AlSiCN (P3m1), -1.5% biaxial strain in the (11-20) plane / PBEsol / strain energy E$_{s}$: 7.028 meV/atom / mean in-plane stress σ$_{∥}$ (positive = tensile): -7.163 GPa